First-principles data

hexagonal lanthanum(III) oxide, complex formed by an oxygen-site vacancy and hydrogen in an interstitial position (V_{O}–H_{i}), charge -3, spin 1, on the O site with 4 La at a mean 2.39 Å, about C3v symmetry, nucleus: La with 7 O at 2.34 to 2.76 Å, 4.02 Å from the atom with the most spin, mean of 6 alike by r2SCAN on HSE06 geometries (remark: hardly checked against measurements for such a metal; not fully relaxed; the orbital term is left out, and may be large; the isotropic part lacks core polarization) → A_iso(¹³⁹La) 3.51 MHz, ¹³⁹La dipolar hyperfine term A_dip (A∥ = A_iso + 2A_dip) 0.13 MHz